First-principles data

1. AlN(0001), with OH on three in four of the top Al atoms and H2O on the rest, Cl atom (bonded to Si; accepting 2 H bonds from O; one of 2 alike) of intact adsorbed SiH2Cl2, coverage 1.00 per nm²: r2SCAN ΔSCF on r2SCAN+rVV10 geometries (remark: its lab check passed, but had no case like this; the slab has an unscreened polarization field; the surface is metastable, as it has a lower form; the slab's own field lowers the top's lines by roughly 0.55 eV against the substrate's; at best metastable, as a reacted form is lower; a bond of the surface opens) Cl 2p3/2 core ionization energy (relative to the vacuum level of the surface with no adsorbate, calibrated using one experimental peak) 203.18 eV
2. Pbcn-phase HfO₂ with Be substituting 3.12% of the cations, compensated by O vacancies at 1.56% of O sites, lattice-matched to the polar phase's (001) plane under 0% biaxial strain, own minimum-energy orientation, cation disorder from a single Hf₃₁BeO₆₃ SQS: PBEsol (remark: not checked against measurements) energy above the polar Pca2_1 film 77.0 meV per formula unit
3. reaction Zr(CH3CH(CH2)CH3)Cp2Cl* → Zr(CH3C(CH2)CH3)Cp2Cl* + H* on Al-terminated D023-ZrAl3(110): r2SCAN+rVV10//rev-vdW-DF2 (remark: the same calculation in rev-vdW-DF2 missed its lab check) Ea from the adsorbed reactant 1.16 eV
4. zinc blende ZnO with Sn on 4.17% of the cation sites and compensating vacancies on 4.17% of the cation sites, stress-free, one quasi-random Zn44Sn2O48 cell: LDA (remark: not checked against measurements) relative energy (wurtzite phase = 0) 22.0 meV per formula unit
5. bare tetragonal SrTiO3(001), SrO-ended, ordered monolayer of the sulfonic acid C4H10O3S (R-SO3H → RSO3* + H*, R = butyl, H* on a surface anion), packing density 3.3 molecules/nm², 1 per supercell: rev-vdW-DF2 (remark: this kind of calculation missed its lab check; such tilts were far too large) θ_tilt of the chains (vs surface normal) 75 deg
6. solid Ba2(C9H10BN6)4 (C9H10BN6 has SMILES c1cnn([BH-](n2cccn2)n2cccn2)c1), molecular crystal, C2/c, Z = 2 (primitive cell), ordered model of the disordered structure: rev-vdW-DF2 density ρ 1.653 g/cm3, lattice parameter along the unique axis 15.912 angstrom
7. zinc-blende Si₀.₅Ge₀.₅, point defect Co_Si, an ordered alloy, charge 0, spin 1/2, about C3v symmetry, nucleus: Ge with 4 Si at 2.39 to 2.40 Å, 6.05 Å from the atom with the most spin, mean of 3 alike: DD-PBE0 on HSE06 geometries (remark: may be spin-contaminated; the isotropic part lacks core polarization) isotropic component of the germanium-73 hyperfine tensor -6.19 MHz, ⁷³Ge axial hyperfine parameter b (defined by A∥ = a + 2b) -0.90 MHz
8. amorphous ternary oxide containing gallium and zinc in a mole ratio of 5 to 1, Ga atom (bonded to 4 O; to 5 O without the defect; 3.74 Å from the defect) at an O vacancy holding one H (charge +1; as H on metal; the missing O was bonded to 3 Ga; nearest metals Ga at 1.8 Å, Ga at 2.3 Å, Ga at 3.1 Å, Zn at 3.1 Å and Ga at 3.5 Å): r2SCAN (remark: not checked against measurements; a learned potential made the glass; without the cell's charged background, about 0.2 eV higher per unit of positive charge; with the core hole its sign may differ) initial-state Ga 1s binding energy relative to the average for gallium in the defect-free film 0.15 eV, initial-state ΔBE(Ga 1s) vs. the same atom without the defect 0.21 eV
9. 1L-TiOF₂ in the NbOI₂-type phase, with no polar displacement, on its own relaxed lattice: r2SCAN (remark: not checked against measurements; the polar form is unstable) energy difference ΔE (this structure minus the polar one) 128.21 meV per 8-atom cell
10. clean rutile SnO₂(110), ordered monolayer of C6H6O (R-OH → RO* + H*, R = phenyl, H* on a surface anion), packing density 3.11 molecules/nm², 2 per supercell: optB88-vdW on rev-vdW-DF2 geometries (remark: this kind of calculation missed its lab check; sensitive to the slab's thickness; such changes were mostly too negative) work function change upon coating (vacuum level shift, no band bending) -1.25 eV
11. first transition state in the aqueous oxidation of the Si-H bond of Si(SiH3)F2-H (a cluster model of silicon) by H2O2 with NH3, 3 further explicit waters, etchant at 1 mol/L, its parts already together, multistep oxidation; at this point: Si-O forms and H transfer: B3LYP-D4/C-PCM distance between the central Si and the leaving H 1.469 angstrom, magnitude of the unstable-mode frequency 141 cm-1, incipient Si–O bond length 2.347 angstrom, angle between the forming bond and the leaving-group bond 73 deg
12. rutile GeO₂ [P4₂/mnm], point defect Os_Ge, charge 0, spin 1, about D2h symmetry, nucleus: O with 3 Ge at 1.86 to 1.93 Å, 3.47 Å from the atom with the most spin, mean of 4 alike: DD-PBE0 on HSE06 geometries ¹⁷O isotropic hyperfine coupling constant -1.39 MHz, anisotropic part b of the ¹⁷O hyperfine interaction (A∥ = a_iso + 2b) -0.30 MHz, ¹⁷O quadrupole coupling constant 8.00 MHz, ∫(ρ↑ − ρ↓) dV over the atom's Voronoi cell 0.001 electrons
13. amorphous ternary oxide containing gallium and zinc in a mole ratio of 2 to 1, O atom (bonded to 2 Ga and 1 Zn; 2.95 Å from the defect) at an O vacancy (charge +2; the missing O was bonded to 3 Ga; nearest metals Ga at 2.5 Å, Ga at 3.3 Å, Zn at 3.3 Å, Zn at 3.4 Å and Ga at 3.5 Å): r2SCAN (remark: not checked against measurements; a learned potential made the glass; includes a lasting rearrangement of the glass; without the cell's charged background, about 0.2 eV higher per unit of positive charge; with the core hole its sign may differ) initial-state O 1s binding energy relative to the average for oxygen in the defect-free film -0.02 eV, initial-state ΔBE(O 1s) vs. the same atom without the defect -0.08 eV
14. Cu(C₂H₄) adsorbed on Al/Cu-terminated θ-CuAl₂ (101) slab: optB88-vdW//rev-vdW-DF2 (remark: the same calculation in rev-vdW-DF2 missed its lab check) formation energy with Cu(s), CH₄(g) and H₂(g) as reference states 1.79 eV
15. ordered Hf₀.₅Zr₀.₅O₂ [Pc], Sr_Hf–Mg_Hf complex, polar orthorhombic phase, Hf and Zr in alternate (001) planes, charge -1, spin 1/2, about C1 symmetry, nucleus: O with 2 Zr at 2.11 to 2.22 Å, 1 Hf at 2.18 Å, 1 Mg at 2.24 Å and 1 O at 2.40 Å, 3.14 Å from the atom with the most spin: r2SCAN on HSE06 geometries (remark: this charge is never the stable one; the sign means little, as η is near 1) ¹⁷O quadrupole coupling constant -1.44 MHz
16. amorphous ternary oxide containing indium and zinc in a mole ratio of 1 to 5, O atom (bonded to 5 Zn at 2.02 to 2.16 Å), quenched structure 5, no defects: r2SCAN (remark: such values missed their lab check; a learned potential made the glass) ¹⁷O quadrupole coupling C_Q (eQV_zz/h) 2.28 MHz, ηQ 0.54